Simulation summary

## GaN, Al-Cd pair (Al_Ga–Cd_Ga), charge 0, spin 1/2, about Cs symmetry, nucleus: Ga with 4 N at 1.94 to 1.95 Å, 3.52 Å from the atom with the most spin
DFT-HSE06 results
CQ(⁶⁹Ga): -1.94 MHz
η_EFG: 0.63
spin density integrated over the atom's Voronoi cell: -0.002 electrons
s contribution to the site's PAW-sphere spin magnetisation: -0.001 electrons
p-orbital spin population in the atom's PAW sphere: -0.002 electrons
d-orbital spin population in the atom's PAW sphere: 0.001 electrons